- Os2SiO4(PO4)2 (C2/c): r²SCAN formation enthalpy -1.86 eV/atom
- NaCoS2 (P-1): r²SCAN formation enthalpy -0.68 eV/atom